| compound | case | functional | remark | result |
|---|---|---|---|---|
| gas-phase protolysis TiCpCl3 + CH3OH → Ti(CH3O)Cl3 + CpH | - | transition-state theory with Eckart tunneling on ωB97M-V//ωB97X-D3(BJ) | this method missed its lab check on rates; part of the path wasn't followed, so the barrier may be higher | common logarithm of the limiting high-pressure reaction probability per collision at 100 °C -20.6; common logarithm of the limiting high-pressure reaction probability per collision at 200 °C -17.6; common logarithm of the limiting high-pressure reaction probability per collision at 300 °C -15.6; common logarithm of the limiting high-pressure reaction probability per collision at 400 °C -14.1 |
| gas-phase abstraction by NH2 from Rh(EtCp)(CO)2 giving Rh(cyclo[C(CH2CH2)CHCHCHCH])(CO)2 and NH3 | - | transition-state theory with Eckart tunneling on ωB97M-V//ωB97X-D3(BJ) | not checked against measurements | common logarithm of the limiting high-pressure reaction probability per collision at 100 °C -8.3; common logarithm of the limiting high-pressure reaction probability per collision at 200 °C -7.7; common logarithm of the limiting high-pressure reaction probability per collision at 300 °C -7.2; common logarithm of the limiting high-pressure reaction probability per collision at 400 °C -6.8 |
| gas-phase insertion MoH2(EtCp)2 + SiF2 → MoH(SiHF2)(EtCp)2 | - | transition-state theory with Eckart tunneling on ωB97M-V//ωB97X-D3(BJ) | this method missed its lab check on rates; part of the path wasn't followed, so the barrier may be higher; may be far slower at low pressure | common logarithm of the limiting high-pressure reaction probability per collision at 100 °C -10.8; common logarithm of the limiting high-pressure reaction probability per collision at 200 °C -9.7; common logarithm of the limiting high-pressure reaction probability per collision at 300 °C -9.0; common logarithm of the limiting high-pressure reaction probability per collision at 400 °C -8.5 |
| gas-phase protolysis Hf(N(CH3)2)4 + (CH3)3CNH2 → Hf((CH3)3CNH)(N(CH3)2)3 + HN(CH3)2 | - | transition-state theory with Eckart tunneling on ωB97M-V//ωB97X-D3(BJ) | this method missed its lab check on rates | common logarithm of the limiting high-pressure reaction probability per collision at 100 °C -7.3; common logarithm of the limiting high-pressure reaction probability per collision at 200 °C -7.2; common logarithm of the limiting high-pressure reaction probability per collision at 300 °C -7.1; common logarithm of the limiting high-pressure reaction probability per collision at 400 °C -7.0 |
| homogeneous gas-phase silylation step Ti(CH3)Cl3 + SiHCl3 → Ti(SiCl3)Cl3 + CH4 | - | transition-state theory with Eckart tunneling on ωB97M-V//ωB97X-D3(BJ) | not checked against measurements | common logarithm of the limiting high-pressure reaction probability per collision at 100 °C -23.6; common logarithm of the limiting high-pressure reaction probability per collision at 200 °C -19.9; common logarithm of the limiting high-pressure reaction probability per collision at 300 °C -17.6; common logarithm of the limiting high-pressure reaction probability per collision at 400 °C -15.9 |
| the gas-phase oxygen transfer RuH2(PF3)3 + N2O → RuH2(O)(PF3)3 + N2 | - | transition-state theory with Eckart tunneling on ωB97M-V//ωB97X-D3(BJ) | this method missed its lab check on rates; needs a change of spin, so may be far slower; a far lower saddle may exist | log10 per-collision reaction probability (singlet PES, HPL, 100 °C) -20.0; log10 per-collision reaction probability (singlet PES, HPL, 200 °C) -16.6; log10 per-collision reaction probability (singlet PES, HPL, 300 °C) -14.3; log10 per-collision reaction probability (singlet PES, HPL, 400 °C) -12.7 |
| the gas-phase ligand exchange SiF2(CH3)2 + Al(CH3)3 → SiF(CH3)3 + Al(CH3)2F | - | transition-state theory with Eckart tunneling on ωB97M-V//ωB97X-D3(BJ) | not checked against measurements | common logarithm of the limiting high-pressure reaction probability per collision at 100 °C -14.1; common logarithm of the limiting high-pressure reaction probability per collision at 200 °C -12.4; common logarithm of the limiting high-pressure reaction probability per collision at 300 °C -11.3; common logarithm of the limiting high-pressure reaction probability per collision at 400 °C -10.5 |
| homogeneous gas reaction in which NbH2F3 and AlH3 swap ligands to yield NbH3F2 and AlH2F | - | transition-state theory with Eckart tunneling on ωB97M-V//ωB97X-D3(BJ) | not checked against measurements; in ωB97M-V at 300 °C it's limited by collisions, so only an upper bound; overstated, as the saddle lies below the reactants | common logarithm of the limiting high-pressure reaction probability per collision at 100 °C 0.0; common logarithm of the limiting high-pressure reaction probability per collision at 200 °C 0.0; common logarithm of the limiting high-pressure reaction probability per collision at 300 °C 0.0; common logarithm of the limiting high-pressure reaction probability per collision at 400 °C 0.0 |
| Ta(CH3)3Cl2 + HCOOH → Ta(HCOO)(CH3)3Cl + HCl (gas-phase protonolysis) | - | transition-state theory with Eckart tunneling on ωB97M-V//ωB97X-D3(BJ) | this method missed its lab check on rates | common logarithm of the limiting high-pressure reaction probability per collision at 100 °C -6.0; common logarithm of the limiting high-pressure reaction probability per collision at 200 °C -5.9; common logarithm of the limiting high-pressure reaction probability per collision at 300 °C -5.8; common logarithm of the limiting high-pressure reaction probability per collision at 400 °C -5.7 |
| gas-phase ligand exchange Ta((CH3)3CN)(N(CH3)2)3 + SiH2Cl2 → TaH((CH3)3CN)(N(CH3)2)2 + SiHCl2N(CH3)2 | - | transition-state theory with Eckart tunneling on ωB97M-V//ωB97X-D3(BJ) | not checked against measurements | common logarithm of the limiting high-pressure reaction probability per collision at 100 °C -9.7; common logarithm of the limiting high-pressure reaction probability per collision at 200 °C -9.0; common logarithm of the limiting high-pressure reaction probability per collision at 300 °C -8.6; common logarithm of the limiting high-pressure reaction probability per collision at 400 °C -8.3 |
| the gas-phase ligand exchange Sb(N(CH3)2)3 + Al(CH3)3 → Sb(N(CH3)2)2(CH3) + Al(N(CH3)2)(CH3)2 | - | transition-state theory with Eckart tunneling on ωB97M-V//ωB97X-D3(BJ) | not checked against measurements; overstated, as the saddle lies below the reactants | common logarithm of the limiting high-pressure reaction probability per collision at 100 °C -5.9; common logarithm of the limiting high-pressure reaction probability per collision at 200 °C -6.1; common logarithm of the limiting high-pressure reaction probability per collision at 300 °C -6.2; common logarithm of the limiting high-pressure reaction probability per collision at 400 °C -6.2 |
| WOF4 + CH3CH2OH → WO(CH3CH2O)F3 + HF (gas-phase protonolysis) | - | transition-state theory with Eckart tunneling on ωB97M-V//ωB97X-D3(BJ) | this method missed its lab check on rates; overstated, as the saddle lies below the reactants | common logarithm of the limiting high-pressure reaction probability per collision at 100 °C -4.7; common logarithm of the limiting high-pressure reaction probability per collision at 200 °C -4.8; common logarithm of the limiting high-pressure reaction probability per collision at 300 °C -4.9; common logarithm of the limiting high-pressure reaction probability per collision at 400 °C -4.9 |
| NbF5 + CH3SH → Nb(CH3S)F4 + HF (gas-phase protonolysis) | - | transition-state theory with Eckart tunneling on ωB97M-V//ωB97X-D3(BJ) | this method missed its lab check on rates | common logarithm of the limiting high-pressure reaction probability per collision at 100 °C -10.2; common logarithm of the limiting high-pressure reaction probability per collision at 200 °C -9.1; common logarithm of the limiting high-pressure reaction probability per collision at 300 °C -8.3; common logarithm of the limiting high-pressure reaction probability per collision at 400 °C -7.7 |
| bimolecular gas-phase addition step SiH2Cl2 + RuOF4 → Ru(SiH2ClO)ClF4 | - | transition-state theory with Eckart tunneling on ωB97M-V//ωB97X-D3(BJ) | not checked against measurements; spin-contaminated; part of the path wasn't followed, so the barrier may be higher; needs a change of spin, so may be far slower; may be far slower at low pressure; a path in another spin may be far faster | log10 per-collision reaction probability (singlet PES, HPL, 100 °C) -26.5; log10 per-collision reaction probability (singlet PES, HPL, 200 °C) -22.0; log10 per-collision reaction probability (singlet PES, HPL, 300 °C) -19.0; log10 per-collision reaction probability (singlet PES, HPL, 400 °C) -16.9 |
| gas-phase ligand exchange Ir(hfac)(CO)2 + BH3 → IrH(CO)2 + BH2OC(CF3)(CHC(CF3)(O)) | hfac: hexafluoroacetylacetonate | transition-state theory with Eckart tunneling on ωB97M-V//ωB97X-D3(BJ) | not checked against measurements; overstated, as the saddle lies below the reactants | common logarithm of the limiting high-pressure reaction probability per collision at 100 °C -4.6; common logarithm of the limiting high-pressure reaction probability per collision at 200 °C -4.6; common logarithm of the limiting high-pressure reaction probability per collision at 300 °C -4.5; common logarithm of the limiting high-pressure reaction probability per collision at 400 °C -4.4 |
| abstraction reaction Al(CH3)2Cl + CF3 → Al(CH2)(CH3)Cl + CHF3 in the gas phase | - | transition-state theory with Eckart tunneling on ωB97M-V//ωB97X-D3(BJ) | - | common logarithm of the limiting high-pressure reaction probability per collision at 100 °C -9.0; common logarithm of the limiting high-pressure reaction probability per collision at 200 °C -8.4; common logarithm of the limiting high-pressure reaction probability per collision at 300 °C -7.9; common logarithm of the limiting high-pressure reaction probability per collision at 400 °C -7.5 |